PBEsol gives interstitial hafnium (Hf<sub>i</sub>) diffusion in sinoite (disilicon dinitride oxide) (path: the lowest for long-range travel along one line, charge +2) (remark: not checked against measurements) a migration barrier of 1.23 eV and a pressure derivative of the migration barrier, dE_m/dP of 4.4 Å³.